Simulation summary

1. ScIrAl2, (001) film, about 14 Å thick (on the ordered crystal's own axes): r2SCAN near-Fermi-level density of states (DOS, window half-width ≈ 0.2 eV) 0.508 states/eV per atom
2. In3GaAsSb3 in R3m: PBEsol lowest zone-center optical phonon frequency (negative if imaginary) 28.43 1/cm
3. Pd2P in P31m, neutral P vacancy (V_P) (site 2 of 2), 27-atom cell, P-rich: PBEsol E_f 0.23 eV
4. Ga5AlP2As4 in Cm: AM05 (remark: doubtful: it includes the strain energy of another functional's geometry) formation energy -0.37 eV/atom
5. Li4CuCl5 in R3m: PET-OMat-S+D3(BJ) (machine-learned potential) incompressibility 34 GPa
6. ordered Hg0.5Zn0.5Se0.25Te0.75 in R3m, P dopant on a Se site (P_Se), 1 in 4: MACE-MPA-0 (machine-learned potential) substitution energy E_sub 1.05 eV
7. Zr4ZnGa in P4/mcc: TM near-Fermi-level density of states (DOS, window half-width ≈ 0.4 eV) 1.170 states/eV per atom
8. ordered InP0.75As0.25 in Pm, Fe dopant on an In site (Fe_In) (site 1 of 8), 1 in 16: r2SCAN total spin moment per cell 5 Bohr magnetons, maximum site-projected spin moment 3.627 Bohr magnetons
9. AgGa2AsSe2 in I-4m2, (100) facet, 10.0 Å film: r2SCAN vacuum work function 4.54 eV
10. V5W2Cr in I4/mmm, (100) facet, 8.5 Å film: HSE06 (remark: doubtful: it includes the strain energy of another functional's geometry) surface energy 3.03 J m⁻²
11. LaRhC2 in P4_1, Ni dopant on a Rh site (Ni_Rh), 1 in 8: PET-OMat-S (machine-learned potential) substitution energy E_sub 0.15 eV
12. Sc4CSe2S in I-4m2: PET-OMat-S (machine-learned potential) maximum zone-centre vibrational frequency of the computational cell 537.7 1/cm
13. LaPt3Al2 in Cmcm: optB88-vdW near-Fermi-level density of states (DOS, window half-width ≈ 0.4 eV) 0.447 states/eV per atom
14. Ti2HfNb2C5 in R3m, neutral Hf vacancy (V_Hf), 40-atom cell: r2SCAN near-Fermi-level density of states (DOS, window half-width ≈ 0.4 eV) 0.263 states/eV per atom
15. Cs2NiPo2 in Immm, (010) facet, 12.6 Å film: r2SCAN vacuum work function 3.37 eV
16. TlCl2Br in Cm, sheet, 2 layers: HSE06+D3 calculated bandgap energy 2.99 eV
17. Ba3Sr2Pt, (100) film, about 9 Å thick (on the ordered crystal's own axes), with Ca for the outermost Ba: HSE06 vacuum work function 2.81 eV
18. ScNi4Au in F-43m, neutral Au vacancy (V_Au), 24-atom cell: PBEsol near-Fermi-level density of states (DOS, window half-width ≈ 0.4 eV) 1.089 states/eV per atom
19. Sc3As2 in Pnma, (010) surface, 7.7 Å film: LDA calculated bandgap energy 0.00 eV
20. NaTlSbCl6 in P312, neutral O interstitial, 27-atom cell, from the pure elements: SCAN (remark: doubtful: it includes the strain energy of another functional's geometry) E_f -0.11 eV
21. Y2CBr2 in R-3m: LDA (VWN) (remark: doubtful) harmonic average of the effective mass of holes over crystal directions 0.838 m_0
22. SnSi6Ge7 in Cm, Sb substituting for Ge (site 7 of 7), 1 in 21: LDA (remark: doubtful: it includes the strain energy of another functional's geometry) substitution energy E_sub 0.88 eV
23. rubidium hexachlorotellurate in I4/m, (101) facet, 17.7 Å film: r2SCAN ionization potential 6.28 eV
24. FeCo3B2 in Fmm2: r2SCAN (remark: doubtful: the cell and its end members may not have kept one structure) excess enthalpy over a mechanical mixture of I4/mcm Fe2B and I4/mcm Co2B -19.75 meV per atom
25. Nb3Ir4Zn in P4/mmm, Ni substituting for Ir (next to 4 Ir and 8 Nb), 1 in 16: SevenNet-0 (machine-learned potential) substitution energy E_sub 1.11 eV
26. ordered Ge2.5Si4.5C in Pm, neutral Si vacancy (V_Si) (site 8 of 9), 32-atom cell: r2SCAN average outward movement of the atoms coordinating the defect site 0.065 Å, displacement d_max of the most displaced host atom 0.611 Å
27. Sr3Cu4Al2 in C2/m, (110) facet, 16.0 Å film: HSE06 vacuum work function 2.89 eV
28. Y6SiTe3S2 in C2/m, (010) facet, 12.2 Å film: rev-vdW-DF2 vacuum work function 3.06 eV
29. HgZn2Te3 in Imm2: MACE-MPA-0 (machine-learned potential) lowest zone-center optical phonon frequency (negative if imaginary) 33.74 1/cm
30. Li2ScInTe4 in Fdd2: MS0 (remark: doubtful: it includes the strain energy of another functional's geometry) formation energy -0.88 eV/atom
31. ordered In1.5Al0.5O3 in P-6m2: HSE06 atomic volume 12.1 Å3/atom
32. Ti6ZnBi in Pm-3, Mg dopant on a Bi site (Mg_Bi), 1 in 4: PBEsol substitution energy E_sub 1.46 eV